{"compound": "diamond cubic Si", "space_group": "Fd-3m", "system": "In on Si's site next to a vacancy of Si, charge +1, atom: In with 6 Si at 2.88 Å, part of the defect", "method": "r²SCAN ΔSCF", "remark": "such values missed their lab check, which had only other elements; one k-point can split like atoms by about 0.3 eV", "In 3d BE shift due to initial-state effects, relative to the In-on-Si defect at q = -1 [eV]": 1.44}